First-principles data

compound  case  method  remark  result
tetragonal (P4mm) PbTiO3(001) sandwiched between short-circuited Cr(001) electrodes  17 cation layers, PbO-terminated, bcc Cr strained to match the film, abrupt interfaces, single domain  PBEsol with a finer k-mesh on r2SCAN+rVV10 geometries  the same calculation in r2SCAN+rVV10 missed its lab check; carriers spilled into the film in r2SCAN+rVV10, so barriers and fields reflect a pinned band edge, not the interface; includes any change in the interface's bonding  change in the electron barrier on polarization switching (pointing away from the electrode minus toward it) -0.18 eV
amorphous InGaZnO4 (cooled at 270 K/ps)  Zn atom (bonded to 3 O; 2.30 Å from the defect) at interstitial H (charge +1; as a hydroxyl; nearest metals Zn at 2.3 Å, Zn at 2.4 Å, Ga at 2.5 Å, Ga at 2.8 Å and In at 3.2 Å)  LAK on r2SCAN geometries  such values missed their lab check; a learned potential made the glass  quadrupole coupling C_Q of ⁶⁷Zn 55.2 MHz